Calculated properties

At the HSE06 level, Ir1 Se1 Te2 Y4 [No. 10] shows a largest unsigned sphere-projected magnetic moment among yttrium sites of 0.11 μ_B.